Q: What does r2SCAN+rVV10 give for Ag2Hg2US6 (silver mercury uranium sulfide) (C2/m)?
A: The mercury electric field gradient (V_zz) is -55.0 ×10²¹ V/m², the EFG asymmetry parameter η at the Hg site is 0.15, the size of the Hg NMR quadrupolar coupling C_Q is 515 MHz and the highest NQR transition frequency for Hg is 258 MHz.